Ga₄BP₅ [No. 160], neutral point defect Ga_{P} (site 3 of 5), simulation box of 40 atoms; PBEsol+D3; calculated energy of the lowest unoccupied state relative to the highest occupied state 0.000 eV